[r2SCAN+rVV10] amorphous SiO2 with 4.1 Si-CH3 groups/nm², MoCl5 adsorbed, in-plane cell area 1.45 nm² (remark: not checked against measurements; one patch of a glass that a learned potential made; the slab may have a lower form): molecular adsorption energy (negative if bound) = -0.53 eV